First-principles data

When the reaction MoO2Cl* + H2 → MoHO2* + HCl on (0001) face of AlN with NH<sub>2</sub> on three quarters of the surface aluminum atoms and NH<sub>3</sub> on the remainder, after MoO<sub>2</sub>Cl<sub>2</sub> converts one N-H* site to N-MoO<sub>2</sub>Cl* with loss of HCl (cell footprint 1.00 nm²) is calculated with r2SCAN+rVV10 (remark: the polar slab has an unscreened field; the precursor's own reaction is doubtful; the reference surface relaxed to a lower form), the final-state (FS) bond length of the new Mo–H bond is 1.74 Å.
We ran r2SCAN+rVV10 on the reaction MoOCl3* + H2 → MoHOCl2* + HCl on amorphous HfO<sub>2</sub> substrate with 6.7 OH sites per square nanometer bearing the surface-bound MoOCl<sub>3</sub> and Cl fragments of a dissociated MoOCl<sub>4</sub> molecule (cell footprint 1.19 nm²) (remark: one patch of a glass that a learned potential made; other bonds change too; the precursor's own reaction is doubtful; the reference surface relaxed to a lower form) and found that its final-state (FS) bond length of the new Mo–H bond is 1.72 Å.